Computed values

At the RPBE-D3//r2SCAN+rVV10 level, atomic H adsorbed on hydroxylated monoclinic ZrO2(-111), with 2.3 terminal OH, 2.3 bridging OH and 2.3 H2O per nm² (coverage 0.75 per nm²) (remark: not checked against measurements) shows an E$_{ads}$ (negative for stable adsorption) of -0.74 eV and an E$_{ads}$ (vs. ½ H$_{2}$) of 1.55 eV.

According to HSE06, Si on Hf's site next to a vacancy of O in HfO2 in Pca21 (in its lowest form at each charge) (remark: the supercell may bias an open shell's anisotropy; its two charges lie on unlike sites or axes; not checked against measurements) has a thermodynamic transition level ε(+2/+1) relative to the valence band maximum at a hydrostatic volumetric strain of -1.5% of 3.940 eV, a CTL (+2/+1) referenced to the valence band edge, -2% in-plane biaxial strain on (001) of 4.000 eV, a thermodynamic transition level ε(+2/+1) relative to the valence band maximum, uniaxial stress along [100] giving -1% strain of 4.093 eV and a thermodynamic transition level ε(+2/+1) relative to the valence band maximum, uniaxial stress along [100] giving +1% strain of 4.096 eV.

According to a collision-limit estimate on ωB97M-V//PBE0-D3(BJ), the gas-phase reaction Ru(CO)5 → Ru(CO)4 + CO (remark: not checked against measurements) has a common logarithm of an upper bound on the high-pressure-limit rate constant in s⁻¹ at 200 °C of 4.5, a common logarithm of an upper bound on the high-pressure-limit rate constant in s⁻¹ at 300 °C of 6.9 and a common logarithm of an upper bound on the high-pressure-limit rate constant in s⁻¹ at 400 °C of 8.6.

According to LAK on r2SCAN geometries, an In atom (bonded to 5 O; to 6 O without the defect; 2.58 Å from the defect) at an O vacancy holding one H (charge -1; as H on metal; the missing O was bonded to 3 In and 1 Ga; nearest metals Ga at 1.9 Å, In at 2.6 Å, In at 2.7 Å, In at 3.1 Å and Ga at 3.2 Å) in amorphous InGaZnO$_{4}$ with a low mass density of 5.53 g cm⁻³ (remark: such values missed their lab check, which had only other elements; a learned potential made the glass; metals trap two of the electrons, and in HSE06 such forms are almost never as stable as charge +1; includes a lasting rearrangement of the glass) has a C_Q (e²qQ/h) of ¹¹⁵In of 237 MHz.

At the r²SCAN level, a Ga atom (bonded to 5 O; 3.21 Å from the defect) at an O vacancy (charge +2; the missing O was bonded to 4 Ga; nearest metals Ga at 1.9 Å, Ga at 2.1 Å, Ga at 2.4 Å, Ga at 2.6 Å and Ga at 3.1 Å) in amorphous form of Ga$_{2}$O$_{3}$ (remark: such values missed their lab check; a learned potential made the glass) shows a ⁷¹Ga quadrupolar coupling constant C_Q of -15.5 MHz and an electric-field-gradient (EFG) asymmetry η of 0.39.

At the scalar-relativistic CCSD(T) level, the Ge + Y system (two neutral atoms in free space) (lowest electronic state found, head-on collision, by centre-of-mass energy) (remark: not checked against measurements) shows a distance of closest approach at 1 eV of 1.976 Å, a distance of closest approach at 3 eV of 1.857 Å, a distance of closest approach at 30 eV of 1.390 Å, a distance of closest approach at 100 eV of 1.099 Å, a distance of closest approach at 300 eV of 0.840 Å and a distance of closest approach at 1000 eV of 0.614 Å.

At the r2SCAN+rVV10 level, RuO4 adsorbed on a full inhibitor layer of HCOOH (bound by HCOOH + OH* → CHO2* + H2O; 1.4 per nm²), less one molecule per cell, on methylated amorphous SiO$_{2}$ with 2.8 Si-CH$_{3}$/nm² and 1.4 OH/nm² (model of SiOCH) (1.45 nm² cell) (remark: one patch of a glass that a learned potential made; the slab may have a lower form) shows a shortest distance from the molecule's O to an inhibitor's C of 2.84 Å, a vertical distance of the precursor's Ru above the undisturbed layer's highest heavy atom of -0.8 Å and an adsorbate net charge from Bader analysis of -0.04 e.

According to GGA-PBEsol, amorphous CuAl2 (melt-quenched) (remark: a learned potential made the glass) has a mass density ρ of 4.41 g/cm³ and a volume change from the I4/mcm crystal with as many atoms (uncertain by 0.5 points or more) of 1.9 %.